Simulation summary

Crystal & Space group & Theory & Result \\
\hline
EuAs2O6 & P-31m, No. 162 & r²SCAN & mean Eu Bader volume 18.5 Å³; mean As Bader volume 6.1 Å³; mean O Bader volume 13.5 Å³ \\
YCo4B & P6/mmm & r²SCAN & mean Y Bader volume 13.9 Å³; mean Co Bader volume 12.9 Å³; mean B Bader volume 8.4 Å³ \\
Sc2ZrAu4Zn2 & Amm2, No. 38 & r²SCAN & mean Sc Bader volume 11.1 Å³; mean Zr Bader volume 14.2 Å³; mean Au Bader volume 24.6 Å³; mean Zn Bader volume 15.4 Å³ \\
YCu3(OH)6Cl3 & P-3m1, No. 164 & r²SCAN+U & mean Y Bader volume 12.5 Å³; mean Cu Bader volume 10.1 Å³; mean O Bader volume 12.9 Å³; mean H Bader volume 2.2 Å³; mean Cl Bader volume 29.5 Å³ \\
Pb2ZrTiO6 & R3, No. 146 & r²SCAN & mean Pb Bader volume 20.3 Å³; mean Zr Bader volume 10.0 Å³; mean Ti Bader volume 7.1 Å³; mean O Bader volume 13.1 Å³ \\
Nb2WB2 & P4/mbm, No. 127 & r²SCAN & mean Nb Bader volume 12.2 Å³; mean W Bader volume 16.1 Å³; mean B Bader volume 10.4 Å³ \\
Y6Mg5Sn & Cmmm, No. 65 & r²SCAN & mean Y Bader volume 22.4 Å³; mean Mg Bader volume 29.2 Å³; mean Sn Bader volume 46.1 Å³ \\
Ca3(AsO4)2 & C2/m, No. 12 & r²SCAN & mean Ca Bader volume 12.0 Å³; mean As Bader volume 7.6 Å³; mean O Bader volume 15.6 Å³ \\
U3Ga5 & Cmcm, No. 63 & r²SCAN & mean U Bader volume 23.3 Å³; mean Ga Bader volume 20.3 Å³ \\
SrPu2S4 & Cmcm, No. 63 & r²SCAN+rVV10 & mean Sr Bader volume 19.1 Å³; mean Pu Bader volume 20.4 Å³; mean S Bader volume 30.0 Å³ \\
BaPt3AuGa & P-6m2, No. 187 & r²SCAN & mean Ba Bader volume 23.7 Å³; mean Pt Bader volume 21.3 Å³; mean Au Bader volume 18.9 Å³; mean Ga Bader volume 13.1 Å³ \\
Tl3Y2SbSe6 & C2/m & r²SCAN+rVV10 & mean Tl Bader volume 30.4 Å³; mean Y Bader volume 15.4 Å³; mean Sb Bader volume 22.0 Å³; mean Se Bader volume 33.0 Å³ \\
Y2Pt4P3 & I-4m2, No. 119 & r²SCAN & mean Y Bader volume 14.6 Å³; mean Pt Bader volume 21.2 Å³; mean P Bader volume 15.1 Å³ \\
HfCuAs2 & P4/nmm, No. 129 & r²SCAN & mean Hf Bader volume 13.8 Å³; mean Cu Bader volume 12.5 Å³; mean As Bader volume 20.2 Å³ \\
CsSi & P-43n, No. 218 & r²SCAN & mean Cs Bader volume 42.1 Å³; mean Si Bader volume 36.6 Å³ \\
MnInCl2F & P4/mmm, No. 123 & r²SCAN+U & mean Mn Bader volume 10.8 Å³; mean In Bader volume 27.9 Å³; mean Cl Bader volume 27.6 Å³; mean F Bader volume 15.3 Å³ \\
Cs2GeF6 & Fm-3m, No. 225 & r²SCAN & mean Cs Bader volume 35.2 Å³; mean Ge Bader volume 5.4 Å³; mean F Bader volume 15.7 Å³ \\
CuNiCoF6 & C2/c & r²SCAN+U & mean Cu Bader volume 9.1 Å³; mean Ni Bader volume 8.6 Å³; mean Co Bader volume 9.1 Å³; mean F Bader volume 12.4 Å³ \\
Mo2Ni5Pt5 & C2/m, No. 12 & r²SCAN & mean Mo Bader volume 12.2 Å³; mean Ni Bader volume 10.7 Å³; mean Pt Bader volume 16.5 Å³ \\
Li3HF2 & P3m1 & r²SCAN & mean Li Bader volume 3.2 Å³; mean H Bader volume 16.1 Å³; mean F Bader volume 17.0 Å³ \\
Cs2BeTe2 & Ibam & r²SCAN+rVV10 & mean Cs Bader volume 41.5 Å³; mean Be Bader volume 3.5 Å³; mean Te Bader volume 54.1 Å³ \\
Pt3AuO6 & Cmmm, No. 65 & r²SCAN & mean Pt Bader volume 14.3 Å³; mean Au Bader volume 16.7 Å³; mean O Bader volume 9.8 Å³ \\
Rb2Pt(OH)6 & R-3, No. 148 & r²SCAN & mean Rb Bader volume 23.7 Å³; mean Pt Bader volume 12.7 Å³; mean O Bader volume 15.2 Å³; mean H Bader volume 2.2 Å³ \\
TiAuZn & P63/mmc, No. 194 & r²SCAN & mean Ti Bader volume 11.1 Å³; mean Au Bader volume 23.2 Å³; mean Zn Bader volume 13.2 Å³ \\